Simulation summary

* amorphous Si3N4 surface with 4.3 NH2 nm⁻² and 4.3 NH nm⁻², reaction [C3H4F3S]* + MoO2Cl2 → Cl* + [C3H4F3S]MoO2Cl at a full inhibitor layer of CF3C2H4SH (bound by CF3C2H4SH + NH2* → C3H4SF3* + NH3; 3.4 per nm²), less one molecule per cell,, 1.16 nm² cell, gas at 10 Pa: transition-state theory on optB88-vdW//r²SCAN+rVV10 (remark: not checked against measurements; a higher saddle may lie on the way; a lower path may exist; an unconfirmed saddle; its edge-sharing tetrahedra may be unusually reactive; one patch of a glass that a learned potential made; the reference layer relaxed to a lower form; the slab has a lower form; with estimated vibrations) log10(k/s⁻¹) from the adsorbed state at 400 °C 0.6
* a-HfO2 (6.7 OH/nm²), reaction O-H* + BuCCH → O-(BuCCH·H)* (BuCCH = 1-hexyne), 1.19 nm² cell, gas at 10 Pa: transition-state theory on rev-vdW-DF2//r²SCAN+rVV10 (remark: this method missed its lab check on sticking probabilities; a lower path may exist; one patch of a glass that a learned potential made) log10(k/s⁻¹) from the adsorbed state at 250 °C -4.0
* a-SiO2 (4.1 OH/nm²), reaction Mo(CO)6 → Mo(CO)5* + CO at a full inhibitor layer of butanoic acid (bound by nPrCOOH + OH* → C4H7O2* + H2O; 3.4 per nm²), less one molecule per cell,, 1.45 nm² cell, gas at 10 Pa: transition-state theory on rev-vdW-DF2//r²SCAN+rVV10 (remark: not checked against measurements; one patch of a glass that a learned potential made; the slab has a lower form; with estimated vibrations) log10(k/s⁻¹) from the adsorbed state at 250 °C -0.3
* bare W(110), reaction [S]* + Hf(NEtMe)4 → NEtMe* + [S]Hf(NEtMe)3* (Hf(NEtMe)4 = tetrakis(ethylmethylamido)hafnium) at a full inhibitor layer of butanethiol (bound by BuSH → C4H9* + S* + ½ H2; 2.7 per nm²), 1.48 nm² cell, gas at 10 Pa: transition-state theory on optB88-vdW//r²SCAN+rVV10 (remark: not checked against measurements; an unconfirmed saddle; its electronic state is in doubt; with estimated vibrations) log10(k/s⁻¹) from the adsorbed state at 250 °C -3.1